First-principles data

We ran DFT (r2SCAN) on a Ga atom (bonded to 4 O; 3.49 Å from the defect) at an O vacancy (charge +2; the missing O was bonded to 2 Ga and 1 Zn; nearest metals Ga at 2.0 Å, Ga at 2.1 Å, Zn at 2.5 Å, Ga at 3.3 Å and Ga at 3.4 Å) in amorphous Ga-Zn-O with Ga:Zn = 1:1 (remark: such values missed their lab check; a learned potential made the glass) and found that its quadrupole coupling C_Q of ⁷¹Ga is 11.1 MHz and its field-gradient asymmetry η is 0.77.

When a single W adatom on Cu(111) with Mn in a quarter of its top layer is calculated with transition-state theory on PBEsol (remark: not checked against measurements; functionals disagree on its spin; the added element's arrangement is assumed; the prefactor is assumed, and may be tenfold off), the rate per path of exchange with a surface atom (25 °C) is 4.9e-13 s⁻¹, the rate per path of exchange with a surface atom (100 °C) is 4.3e-08 s⁻¹, the rate per path of exchange with a surface atom (250 °C) is 0.018 s⁻¹ and the rate per path of exchange with a surface atom (400 °C) is 25 s⁻¹.

When the etch step CH3Cl(g) → CH3 (on 1 As) + Cl (on 1 Ga) (CH3Cl breaking its C-Cl bond) on bare GaAs(110) (1.35 nm² cell) is calculated with r2SCAN+rVV10 (remark: charges from the smooth valence density), the total Bader charge of the atoms that came from the gas (at the transition state) is -0.18 e and the total Bader charge of the atoms that came from the gas (with the products adsorbed) is -0.78 e.

We ran r2SCAN+rVV10 on Mg- and Ta-codoped o-Hf0.5Zr0.5O2 (Pca2₁), Mg at 6.25% and Ta at 12.5% of the cation sublattice (σ = 0, single SQS configuration, Hf13Zr13Ta4Mg2O64) and found that its volume per cation site is 33.06 Å³ and its mean polar displacement of the anions from their fluorite sites is 0.275 Å.

We ran rev-vdW-DF2 on Ni_5/β-Si3N4(10-10) with surface NH2 and NH densities of 4.5 and 4.5 nm⁻², respectively (minimum-energy configuration found, non-reacted with the surface) (remark: the same calculation in r2SCAN+rVV10 missed its lab check; an atom lies within the surface; rests on an intact structure that is metastable against reacting with the surface) and found that its energy per atom relative to the bulk metal is 1.72 eV and its energy to split into adsorbed clusters of 3 and 2 atoms is 2.46 eV.

When gaseous Pt(C2H5)(CH3)2I(CO) is calculated with ωB97X-D3(BJ), the dipole moment is 4.83 D.

When oxygen vacancy with incorporated nitrogen near the interface between amorphous HfO2 and the amorphous InGaZn4O7 beneath it (within non-crystalline HfO2, 1.0 Å from interface no. 1) is calculated with HISS (remark: one site in one model; includes a wider rearrangement of the stack; the same calculation in HSE06 missed its lab check), the transition level above valence band of amorphous InGaZn4O7 (+5/+2) is 2.17 eV.

When an O atom (bonded to 1 In and 2 Ga; 3.24 Å from the defect) at an O vacancy holding two H (charge +2; as one H on metal and a hydroxyl; the missing O was bonded to 1 In and 2 Ga; nearest metals Ga at 1.8 Å, Ga at 1.9 Å, In at 2.3 Å, Ga at 3.1 Å and Ga at 3.3 Å) in amorphous In-Ga-O with In:Ga = 1:5 is calculated with LAK on r2SCAN geometries (remark: such values missed their lab check; a learned potential made the glass), the quadrupole coupling C_Q of ¹⁷O is 4.84 MHz.

We ran HISS on a titanium substitutional on cadmium in CdTe (spin-polarized, total moment 1 μB at charge state +1 and 2 μB at charge state 0) (remark: such barriers missed their lab check, and real ones can be far lower) and found that its classical capture barrier from the configuration-coordinate curves (electron capture at charge +1) is 0.84 eV, its Marcus capture barrier (electron capture at charge +1) is 0.75 eV, its classical capture barrier from the configuration-coordinate curves (hole capture at charge 0) is 0.06 eV and its Marcus capture barrier (hole capture at charge 0) is 0.06 eV.

We ran optB86b-vdW on r2SCAN geometries on vacancy-assisted bismuth migration in Ti (space group P6_3/mmc, no. 194) (replacing titanium, with a titanium-site vacancy as its partner) (remark: the same calculation in r2SCAN missed its lab check on differences between solutes) and found that its activation energy of diffusion with equilibrium vacancies is 2.40 eV and its activation energy of diffusion at a fixed vacancy concentration is 0.22 eV.

We ran HISS on a Si vacancy near the SiO2/4H-SiC(11-20) interface (4-fold C-coordinated site in 4H-SiC, 5.3 Å away from interface 1) (remark: one site in one model; the defect moves or rebonds away from this site; the same calculation in HSE06 missed its lab check) and found that its transition level above valence band of 4H-SiC (+2/+1) is 1.45 eV and its transition level above valence band of 4H-SiC (+1/-1) is 2.12 eV.

When Mg/Mo co-doped zinc-blende GaN (25% Mg and 8.33% Mo, as fractions of cation sites) (σ = 0, single SQS configuration, Ga32Mg12Mo4N48) is calculated with r2SCAN+rVV10, the volume per cation site is 23.77 Å³.

We ran r2SCAN molecular dynamics on the recoil ejection of H2O from the surface of reconstructed OH-terminated amorphous Al2O3 surface with 5.4 HF/nm² added (single trajectory, 1.136 eV kick to the whole H2O along the outward normal, not covalently bound, O 0.96 Å below the topmost atom, 1.11 nm² surface cell at 0 K) (remark: may be off, as the trajectory didn't conserve energy well; a learned potential made the glass) and found that its force pulling the H2O back (at 155.8 fs) is 0.05 eV/Å.

When a surface Hf atom (bonded to 6 O, and to O of the adsorbate; 2.0 Å below the adsorbate-free surface's top heavy atom) beside intact adsorbed acetylacetone (enol) on hydroxylated monoclinic HfO2(-111) slab carrying 2.3 terminal OH groups, 2.3 bridging OH groups and 2.3 H2O molecules per square nanometer of surface (coverage = 0.76/nm2) is calculated with r2SCAN ΔSCF on r2SCAN+rVV10 geometries (remark: its lab check passed, but had no case like this; its calibration, in a metal, may not carry over; at best metastable, as a reacted form is lower; less sure for a transition metal in a compound), the core-level Hf 4f7/2 binding energy (from the vacuum level of the adsorbate-free surface, calibrated to one measured line) is 21.13 eV.

We ran hybrid DFT (HSE06) on a selenium substitutional in C (space group Fd-3m, no. 227) (charge -1, spin 1/2, about Cs symmetry, nucleus: C with 4 C at 1.53 to 1.59 Å, 2.7 Å from the atom with the most spin, mean of 2 alike) (remark: this charge is never the stable one; probably depends on the cell's size) and found that its principal ¹³C hyperfine value (smallest in size) is 70.9 MHz, its principal ¹³C hyperfine value (middle in size) is 71.5 MHz, its principal ¹³C hyperfine value (largest in size) is 72.4 MHz and its core-polarization part of the isotropic ¹³C hyperfine coupling is 1.60 MHz.

We ran binary-encounter-Bethe (BEB) theory on Hartree-Fock orbitals with an ωB97M-V threshold on gaseous InMe2(CH2tBu) (name: dimethyl(neopentyl)indium) (remark: this method missed its lab check) and found that its peak total electron-impact ionization cross section is 23.5 Å².